Simulation summary

Task: estimate the r2SCAN result for LiPd2Al4 in #166.
Answer: net moment 0.00 μB/atom

Q: What does r2SCAN give for LuSc2Ru in #121 (remark: the magnetic order is undecided)?
A: The net moment is 0.10 μB/atom.